First-principles data

We ran PBEsol against the same structure relaxed again on BaSe (Pm-3m) (compare: structure) and found that its relative energy ΔE_PBEsol referenced to the lower-energy structure reported for the trial is 145 meV atom⁻¹. We ran PBEsol against the same structure relaxed again on tetragonal aluminium orthophosphate (#87) (compare: structure) and found that its relative energy ΔE_PBEsol referenced to the lower-energy structure reported for the trial is 273 meV atom⁻¹.